Simulation summary

Calculations on V_{N} (q = 0) (next to 3 Mo and 3 Nb) in Nb3MoN4 (P-6m2) (supercell size: 32 atoms, reference: pure elements) with DFT-PBEsol yield a formation energy of 1.28 eV.

Calculations on a neutral O interstitial in LaCo2SiP (I4mm) (25-atom cell) with DFT-r2SCAN yield a density of states within about 0.4 eV of the Fermi level of 0.492 states/eV per atom, a spin polarisation near the Fermi level of 12.22 %, a net spin moment of the cell of 7.647 μB and a largest spin moment on one atom of 1.176 μB.

Calculations on I_{Se} (site 5 of 6) in TaW3S2Se6 (Pm) (1 out of 12) with r2SCAN+D3(BJ) yield a substitution energy of 1.55 eV.

With SevenNet-0 (machine-learned potential), we obtain for V_{Ga} (q = 0) (4-fold site) in ordered Mg0.5Zn0.5Ga2O4 (C2/m) (supercell size: 28 atoms, reference: pure elements) a formation energy of 8.80 eV.

With DFT-HSE06, we obtain for La3RhSe2 (I4/mmm) a density of states within about 0.2 eV of the Fermi level of 0.547 states/eV per atom.

Calculations on O_{i} (q = 0) in La2Pd4InGe3 (P-4m2) (supercell size: 30 atoms, reference: pure elements) with DFT-PBEsol yield a formation energy of -2.52 eV.

Calculations on LiCaSb(001) (Pnma) (4.1 Å slab) with HSE12 yield an electron affinity of 1.83 eV.

Calculations on Lu_{Y} (6-fold site) in Y3CuO6 (P-1) (1 out of 9) with HSE12 yield a calculated gap between filled and empty levels of 2.817 eV.

Calculations on the (110) surface of Ir8Co (I4/mmm) (11.4 Å film) with DFT-PBEsol yield a density of states within about 0.2 eV of the Fermi level of 1.143 states/eV per atom.

Calculations on InPd4Sb3(010) (Imm2) (16.8 Å slab) with r2SCAN+SOC yield a density of states within about 0.2 eV of the Fermi level of 0.539 states/eV per atom.

Calculations on ordered PtS0.5Se0.75Te0.75 (Pm) with HSE06+D3(BJ) yield a density of states within about 0.4 eV of the Fermi level of 0.203 states/eV per atom.

With DFT-PBEsol, we obtain for the (110) surface of Cr2CoGe (F-43m) (6.0 Å film) (remark: doubtful) a mean distance to the nearest neighbour of 2.375 Å, a distance between the film's outermost nuclei of 4.585 Å and a shortest distance between two atoms of 2.340 Å.

With r2SCAN+rVV10, we obtain for the (100) surface of MoRh2Co (I4/mmm) (5.6 Å film) a work function of 4.78 eV.

Calculations on Ba7ZrCa4Au4 (Fmm2) (close pair) with PET-OMat-S (machine-learned potential) yield an interaction energy of the pair (negative for attraction) of -0.134 eV.

With DFT-r2SCAN, we obtain for a neutral Al vacancy (next to 12 Al) in CoCuAl4 (P3m1) (24-atom cell) (remark: doubtful) a net spin moment of the cell of 3.842 μB.

With r2SCAN+rVV10, we obtain for Ge_{C} (site 3 of 5) in Nb2Si3C5 (P3m1) (1 out of 20) a substitution energy of 2.97 eV.

With DFT-HSE06, we obtain for the (10-10) surface of Ti2ZnAl3 (P63/mmc) (4.4 Å film) (remark: doubtful: it includes the strain energy of another functional's geometry) a surface energy of 1.72 J/m2.

Calculations on HfTa2Nb2 (R-3m) with WC yield a density of states within about 0.2 eV of the Fermi level of 1.391 states/eV per atom.

With DFT-HSE06, we obtain for WMo2Ge6 (Immm) (remark: doubtful: it includes the strain energy of another functional's geometry) a formation energy of -0.10 eV/atom.

Calculations on Cd3SeTe2 (Cc) with DFT-r2SCAN yield a volume of 33.0 Å³/atom.

Calculations on V_{Zn} (q = 0) (site 1 of 3) in Sr4PdZn3 (Pmm2) (supercell size: 32 atoms, reference: pure elements) with DFT-PBEsol yield a formation energy of 0.72 eV.

With DFT-PBEsol, we obtain for In2AlSb3(010) (Cmc21) (9.1 Å slab) a mean distance to the nearest neighbour of 2.862 Å, a distance between the film's outermost nuclei of 8.391 Å and a shortest distance between two atoms of 2.715 Å.

Calculations on TiHf2NbO8 (P1) with DFT-PBEsol yield a density of states within about 0.4 eV of the Fermi level of 0.455 states/eV per atom, a spin polarisation near the Fermi level of 41.25 % and a largest spin moment on one atom of 0.352 μB.

Calculations on F_{i} (q = 0) in LiCaGaF6 (P312) (supercell size: 27 atoms, reference: pure elements) with SevenNet-0 (machine-learned potential) yield a formation energy of 0.53 eV.

With DFT-PBEsol, we obtain for Y2SiS(101) (I41/amd) (10.1 Å slab) a calculated band gap of 0.00 eV.

With DFT-r2SCAN, we obtain for Ge_{Sn} in SrAuZn2Sn (I4mm) (Ge doping level: 11.1%) a density of states within about 0.4 eV of the Fermi level of 0.330 states/eV per atom.

Calculations on La2AgCu3Al4 (P-4m2) with WC yield a density of states within about 0.4 eV of the Fermi level of 0.650 states/eV per atom.

With DFT-HSE06, we obtain for Rb2NaP(10-10) (P63/mmc) (4.6 Å slab) an ionization energy of 1.76 eV.

Calculations on SrY2Ni4Ga2 (C2/m) with PET-OMat-S (machine-learned potential) yield a formation energy of -0.47 eV/atom.

Calculations on I_{Se} in 2H-NbSe2 (1 out of 16) with DFT (LDA) (remark: doubtful: the cells may differ in a second way, such as a distortion that only some of them made, so their differences needn't come from the stated change) yield a density of states within about 0.4 eV of the Fermi level of 0.630 states/eV per atom.

Calculations on Y3Co2Ni(110) (P4/mmm) (7.0 Å slab) with DFT-HSE06 (remark: doubtful: it includes the strain energy of another functional's geometry) yield a surface energy of 1.36 J/m2.

With DFT-HSE06, we obtain for KAsF6 (C2/m) a calculated band gap of 8.30 eV.